Simulation summary

- Y3Sc3Ga2N8 (R3m, No. 160): HISS+SOC calculated electronic band gap 1.82 eV